Relaxed structures from a DFT study of S on O's site next to Zr on Si's site in SiO2 (P3221)

They can include metastable forms, forms that only their symmetry keeps from distorting, and reference structures, such as a clean host or a free molecule. Many lattices were held, and may come from another functional. Learned potentials proposed many of the starting structures, and made any amorphous part.

A supercell with the defect (95 O, 1 S, 47 Si and 1 Zr atoms, charge +2), relaxed in r2SCAN:
144
Lattice="-12.2981 4.2602 0 -2.4596 -12.7805 0 7.3788 4.2602 10.8321" pbc="T T T"
Si -6.261 -10.421 0.001
Si -8.454 -6.358 0.042
Si -6.123 -1.939 0.007
Si -3.736 -6.196 0.072
Si -1.159 -2.03 0.069
S -2.484 -11.027 0.193
O -2.201 -6.02 0.539
O -6.957 -6.258 0.599
O -9.541 -1.984 0.644
O -4.646 -1.713 0.613
O -11.701 -5.877 0.656
O -7.184 2.654 0.655
O -12.075 2.643 0.794
O -5.02 -9.822 0.862
O -12.118 -2.632 1.011
O -9.611 1.806 1.01
O -4.817 1.74 1.081
O -7.057 -2.516 1.2
O -2.215 -2.499 1.189
O -9.388 -6.795 1.28
O -4.557 -6.759 1.341
Si -3.926 -10.607 1.728
Si -1.226 -6.503 1.739
Si -3.685 -2.256 1.795
Si -10.981 2.026 1.812
Si -6.223 2.044 1.799
Si -10.863 -6.563 1.89
Si -6.066 -6.602 1.912
Si -8.518 -2.364 1.852
O -1.944 0.717 2.214
O -11.475 -7.948 2.428
O -1.745 -7.873 2.391
O -4.232 -3.64 2.408
O -11.466 0.586 2.361
O -6.777 0.659 2.406
O -9.01 -3.747 2.514
O -6.574 -7.94 2.652
O -1.082 -5.364 2.856
O -3.44 -9.759 2.982
O -6.118 -5.383 2.969
O -8.524 -1.208 2.976
O -3.616 -1.16 2.99
O -6.076 3.12 2.996
O -10.88 -5.5 3.094
O 1.5 -1.222 3.057
Si -0.132 -4.242 3.529
Si -2.681 0.043 3.505
Si -2.578 -8.543 3.599
Si -5.116 -4.284 3.596
Si -7.601 -0.039 3.602
Si -7.623 -8.552 3.725
Si -9.985 -4.297 3.687
Si -9.861 4.201 3.669
O -1.024 -3.044 4.14
O -3.608 -7.493 4.247
O -10.983 -3.134 4.192
O -8.57 -7.385 4.323
O -5.994 -3.152 4.332
O -8.561 1.034 4.326
O -3.601 1.123 4.274
O 1.493 1.087 4.298
O -1.537 -0.488 4.516
O -1.562 -9.135 4.699
O -4.124 -4.947 4.685
O 0.745 -4.883 4.719
O -6.565 -0.624 4.707
O -8.885 3.579 4.817
O -9.091 -4.85 4.91
O -4.371 3.533 4.963
Si -1.03 -1.845 5.217
Si -3.619 -6.319 5.359
Si 1.273 -6.266 5.351
Si -6.07 -1.978 5.423
Si 1.379 2.268 5.392
Si -8.56 -6.261 5.492
Si -8.548 2.143 5.495
Si -3.707 2.167 5.501
O -2.117 -6.131 5.906
O -9.531 -1.799 5.923
O 0.396 -1.605 5.92
O -7.052 -6.05 6.017
O -4.626 -1.714 6.13
O -2.241 2.479 6.094
O 2.81 2.503 6.084
O -7.115 2.099 6.257
O -2.038 -2.246 6.42
O 0.299 1.841 6.52
O -4.584 -6.763 6.576
O 0.336 -6.73 6.583
O -7.084 -2.397 6.609
O 2.71 -2.507 6.661
O -4.605 1.521 6.72
O -7.038 6.045 6.724
Si -1.167 -6.546 7.141
Si -3.473 -2.298 7.083
Si -8.592 -2.248 7.143
Si -6.042 -6.468 7.197
Si 1.229 -2.17 7.189
Si -1.132 2.085 7.192
Si 3.767 2.037 7.297
Si -6.034 1.842 7.402
O -3.772 -3.782 7.629
O -1.631 -7.922 7.845
O 0.574 -3.523 7.767
O 3.239 -7.854 7.873
O -1.573 0.669 7.878
O -4.109 4.981 7.935
O 3.241 0.659 7.958
O -1.245 -5.364 8.241
O 3.641 -5.28 8.229
O -5.946 -5.226 8.241
O -3.385 -1.225 8.41
O 1.278 -1.059 8.362
O -6.427 0.515 8.425
O -5.959 3.113 8.375
O -1.108 3.185 8.367
O 3.766 3.213 8.408
Si -4.868 -4.164 8.778
Si -0.33 -4.225 8.902
Si 2.324 -8.495 9.05
Si -2.351 -0.068 9.027
Si -4.991 4.229 9.043
Si -0.16 4.329 9.011
Si 4.436 -4.262 9.127
O -5.505 -2.688 9.082
Si 2.214 0.062 9.053
O -1.256 -3.12 9.636
O 1.274 1.234 9.639
O -1.067 5.545 9.562
O 3.595 -3.053 9.7
O -3.578 0.808 9.743
O 1.527 -7.318 9.798
Zr -5.06 -0.988 9.869
O -5.882 5.259 9.879
O 0.596 -4.877 10.038
O -3.971 3.443 10.028
O -4.169 -4.737 10.109
O 5.735 3.534 10.106
O -1.492 -0.65 10.237
O 0.681 3.709 10.246
O 3.059 -0.579 10.282
O 5.162 -5.114 10.422
Si -1.203 6.639 10.746
Si -3.599 2.118 10.82
